DFT results

formula	symmetry	case	functional	remark	result
gas-phase dissociative electron attachment e⁻ + Cu(nacnac)(CNMe) → Cu(CNMe)⁻ (as loosely held pieces) + nacnac	-	CNMe: methyl isocyanide, nacnac: N,N'-dimethyl-2,4-pentanediiminato	r2SCAN-D4//ωB97X-D3(BJ)	not checked against measurements	0 K thermochemical limit for the reaction 3.81 eV
pristine InAs(110)	-	surface As atom (bonded to 3 In, and to Mo of the adsorbate; 0.4 Å below the adsorbate-free surface's top heavy atom) beside the adsorbed product of the step MoO2Cl2 → MoO2Cl* + Cl*, surface coverage 0.64 nm⁻²	r2SCAN ΔSCF on r2SCAN+rVV10 geometries	its lab check passed, but had no case like this; its calibration, in a metal, may not carry over; the product may have lower forms	BE(As 3d5/2) relative to E_vac of the surface prior to adsorption (single-line experimental calibration) 45.90 eV
amorphous form of Ga₂O₃	-	O atom (bonded to 3 Ga; 3.12 Å from the defect) at interstitial H (charge -1; as H on metal; nearest metals Ga at 1.5 Å, Ga at 2.4 Å, Ga at 3.1 Å, Ga at 3.2 Å and Ga at 3.3 Å)	DFT-r2SCAN	such values missed their lab check; a learned potential made the glass; usually not the lowest form at this charge	oxygen-17 quadrupolar coupling C_Q 5.30 MHz; quadrupolar asymmetry parameter ηQ 0.43
interstitial O near the a-Al₂O₃/a-In₃GaZn₂O₈ interface	-	a-Al₂O₃, 0.3 Å from interface 1, bonding 3 Al (charge 0) / 3 Al + 1 In (charge -2)	HISS	one site in one model; shallow levels aren't counted; the defect moves or rebonds away from this site	stable charge state at the a-In₃GaZn₂O₈ VBM 0.00 e; stable charge q with the Fermi energy at the amorphous In₃GaZn₂O₈ conduction-band edge -2 e
bilayer of GaSe-type In2SSe (S-In-In-Se from the bottom) on InSe in AbbA AccA stacking	-	stacking sequence read from the bottom up, capital letters denote anions, lattice-matched by strain	rev-vdW-DF2	not checked against measurements	change in electrostatic potential from the bottom vacuum to the top vacuum 236.0 mV
a-InGaZnO (In:Ga:Zn = 1:4:1)	-	In atom (bonded to 6 O at 2.11 to 2.26 Å), melt-quench model no. 5, without defects	DFT-r2SCAN	such values missed their lab check, which had only other elements; a learned potential made the glass	C_Q(¹¹⁵In) -141 MHz; quadrupolar asymmetry parameter ηQ 0.30
bare Rh(111)	-	Si atom (bonded to H and 3 Cl) of intact adsorbed SiHCl3, coverage 1.01 per nm²	r2SCAN ΔSCF on r2SCAN+rVV10 geometries	not checked against measurements; at best metastable, as a reacted form is lower	ΔBE(Si 2p3/2) vs. Si bonded to H and 3 Cl in SiHCl₃(g) (adsorbate-free surface work function added) -1.30 eV; initial-state part of the Si 2p3/2 shift (relative to Si bonded to H and 3 Cl in gaseous SiHCl3, after adding the adsorbate-free surface's work function) 1.25 eV; final-state (screening) part of the Si 2p3/2 shift (relative to Si bonded to H and 3 Cl in gaseous SiHCl3, after adding the adsorbate-free surface's work function) -2.55 eV
Sc- and H-doped o-Hf₀.₅Zr₀.₅O₂ (Pca2₁), Sc on 6.25% of cation sites and H on 3.12% of anion sites	-	zero stress, single Hf₁₅Zr₁₅Sc₂O₆₂H₂ SQS cell, homogeneous polarization switching with polar and spacer layers interchanged	r2SCAN+rVV10	-	mean anion displacement between the two polarization states, relative to the cations 0.566 angstrom; mean effective charge of an anion over its switching displacement -1.92 e
Ti2CN	I41/amd	Y migration by the vacancy mechanism, an ordered alloy, on Ti's site, paired with a vacancy of Ti	PBEsol on r2SCAN geometries	the same calculation in r2SCAN missed its lab check; diffusion in real samples may be far faster	Ea for diffusion, equilibrium cv, vs. bulk Ti 10.40 eV
a-In-Zn-O (cation ratio In:Zn = 1:2)	-	O atom (bonded to 1 In and 3 Zn; to 4 Zn without the defect; 2.26 Å from the defect) at an O vacancy (charge +2; the missing O was bonded to 2 In and 1 Zn; nearest metals In at 2.1 Å, Zn at 2.2 Å, In at 2.3 Å, Zn at 2.6 Å and Zn at 3.2 Å)	DFT-r2SCAN	such values missed their lab check; a learned potential made the glass	oxygen-17 quadrupolar coupling C_Q -2.20 MHz; quadrupolar asymmetry parameter ηQ 0.71
TS3 of F⁻ attack on the Si-N bond of the SiF₃-NHBH₂ cluster model of SiBN in aqueous solution	-	3 further explicit waters, etchant at 1 mol/L, associative path; at this point: Si-N breaks and 3 H transfers	ωB97M-V/SMD//B3LYP-D4	-	Wiberg bond index of the Si–N bond to the leaving group 0.47; IAO charge on the central Si atom 1.95 e; IAO charge q(N) of the leaving atom -0.93 e
tetragonal vanadium trialuminide	I4/mmm, No. 139	(101) cleavage, tI8 D0₂₂, Al/Al termination, cut between layers 0.85 Å apart	r2SCAN+rVV10 on r2SCAN geometries	not checked against measurements; r2SCAN probably overstates the clean faces' magnetism	relaxed work of separation W_sep in the 1×1 surface cell (both surfaces combined) 4.59 J m⁻²; unrelaxed work of separation (both surfaces combined) 4.65 J m⁻²; peak cohesive stress in unrelaxed cleavage, approximated by the stress at r2SCAN's peak-stress opening 28.0 GPa
zircon-type hafnium silicate	-	(La_Hf–Ti_Hf) defect complex, charge +1, spin 1, about C1 symmetry, nucleus: La with 8 O at 2.31 to 2.46 Å, part of the defect, 4.83 Å from the atom with the most spin	PBEsol on HSE06 geometries	-	N↑ − N↓ in the atom's Voronoi cell 0.014 electrons
Si–O bond-breaking reaction of the HF₂⁻ anion with the tin silicate cluster SiF₃-OSn(OH)₃ in water	-	3 additional explicit waters, etchant concentration 1 mol/L, associative mechanism, alternative to the lowest-energy path located	r2SCAN-D4/SMD//B3LYP-D4	this method missed its lab check; the metal has fewer neighbors than in many solids, so may react far more easily than its film; the metal may hold too few waters; forms with a further bridge, which can be much lower, were left out	largest free energy barrier at 25 °C measured from the reactants or any preceding minimum 44.4 kJ/mol
monoclinic (P21/c) ZrO2 with Y on 6.25% of the cation sites and H on 3.12% of the anion sites	-	stress-free, one quasi-random Zr30Y2O62H2 cell	DFT (LDA)	-	average clamped static dielectric constant 18.8; smallest eigenvalue of the static εr tensor at zero strain change 15.7; intermediate principal static κ at fixed strain 19.7; largest principal static εr at constant strain 21.1
diamond cubic Si	Fd-3m	interstitial Si, net spin 1 μB at charge +1 and 0 μB at charge 0, in a metastable form at charge 0	HISS	one charge is never the lowest (negative U); such values missed their lab check	vertical emission energy for recombination of a conduction band electron with the defect in charge state +1 0.26 eV; E_abs for electron photoemission to the conduction band from q = 0 (vertical) 0.94 eV; Eem^vert (h⁺ capture, initial q = 0) 0.48 eV; E_abs for hole photoemission to the valence band from q = +1 (vertical) 1.16 eV
rutile GeO2	P42/mnm	interstitial Pd, in the lowest form on its migration path	DFT-PBEsol	a rival form or path lies close; not checked against measurements	relaxation volume of the defect with charge 0 20.4 Å^3
cubic cobalt monosilicide	P2₁3, No. 198	one extra P atom, in a Si site, the original Si pushed off it	DFT-r2SCAN	-	off-site displacement of P relative to the nearest Si site of the defect-free lattice 0.55 angstrom
tetragonal iridium oxide	P4₂/mnm, No. 136	(100) cleavage, rutile-type, interlayer spacing 0.53 Å at the cleavage plane, O as the top layer of each surface	DFT-r2SCAN	r2SCAN probably overstates the clean faces' magnetism	largest magnetic moment on any atom after rigid separation by 2.6 Å 0.29 μB; largest magnetic moment on any atom after rigid separation by 3.6 Å 0.30 μB; max. atomic magnetic moment (rigid cleavage, fully separated) 0.30 μB
Pt in place of one N atom 4.3 Å below the TiN(100) surface	-	-	rev-vdW-DF2	-	vertical offset of Pt above the highest atoms of the clean substrate -4.16 angstrom; off-site displacement of Pt 0.13 angstrom; distance between Pt and the closest Ti atom 2.34 angstrom; Bader effective charge of Pt -1.20 e; largest atomic displacement in the host lattice 0.43 angstrom
tetragonal dititanium nitride	P4₂/mnm, No. 136	indium diffusion by exchange with a vacancy, Ti sublattice, paired with V_Ti, rich limits at the elemental references or the onset of spontaneous vacancy formation, other compounds not considered	optB86b-vdW on r2SCAN geometries	the same calculation in r2SCAN missed its lab check; diffusion in real samples may be far faster	activation energy of diffusion with equilibrium vacancies, Ti-rich 5.10 eV; activation energy of diffusion with equilibrium vacancies, N-rich 2.93 eV
the reaction Al(CH3)3Cl* → Al(CH3)2Cl* + CH3* on Al-terminated NiAl(100)	-	-	optB88-vdW//rev-vdW-DF2	this method puts whole depositions too far uphill; a bond is so stretched that an adsorbate may be little more than its pieces	reaction energy for separately adsorbed reactants and products -0.83 eV
hydroxylated α-Al2O3(0001), with 5.1 terminal OH and 5.1 bridging OH per nm²	-	surface Al atom (bonded to 3 O, and to Cl of the adsorbate; 1.7 Å below the adsorbate-free surface's top heavy atom) beside reacted BCl3 (split into BCl2 (on O) and Cl (on Al)), coverage 0.73 per nm²	r2SCAN ΔSCF on r2SCAN+rVV10 geometries	its lab check passed, but had no case like this; its calibration, in a metal, may not carry over; other products may be lower	BE(Al 2p3/2) relative to E_vac of the surface prior to adsorption (single-line experimental calibration) 79.80 eV
mixed-dimer GaP(001)-(2×4) surface, otherwise clean	-	reaction AsH3(g) + Cl* → AsH2* + HCl(g) (exchange with a surface group; the molecule's H atom bonds to the surface group's Cl atom, and the rest of the molecule stays on the surface) at a surface Ga atom, next to one H-capped P atom, supercell area 2.36 nm²	r2SCAN+rVV10	its k-points omit Γ, so the gap may be too wide	top of the slab's occupied states referenced to vacuum before the step -5.22 eV; lowest unoccupied orbital energy of the unreacted slab on the vacuum scale -3.76 eV; top of the slab's occupied states referenced to vacuum after the step once any gaseous product has left -5.01 eV; energy of the slab's lowest unoccupied state relative to the vacuum level after reaction and removal of any gas-phase product -3.56 eV